Calculated properties

PbC7 (P-6m2); PBE+D3 (remark: doubtful); mean density of states in a window of roughly ±0.2 eV centred on EF 0.097 states/eV per atom
InSn (C222); PBE; mean density of states in a window of roughly ±0.2 eV centred on EF 0.494 states/eV per atom
Hf3Ni3GeSi2 (P-62m), at 12 GPa; PW91; mean density of states in a window of roughly ±0.2 eV centred on EF 0.441 states/eV per atom
Si2GeSn (P3m1, No. 156), ε_[11-20] = +3%, uniaxial; PBE; mean density of states in a window of roughly ±0.2 eV centred on EF 0.064 states/eV per atom